Pt(111) under 3% of biaxial compression by r²SCAN+rVV10 (remark: the program warned about an electronic state) => d-band centre of top-layer Pt relative to the Fermi level -2.46 eV